Calculated properties

Task: estimate the MACE-MPA-0+D3(BJ) (machine-learned potential) result for trigonal Te (P3121) (+2% biaxial strain in the (0001) plane) (remark: doubtful: it relaxed to a cell whose proportions differ from the given one's by over 8%).
Answer: strain-induced change in total energy 1.905 meV/atom and mean in-plane stress (negative in compression) 0.413 GPa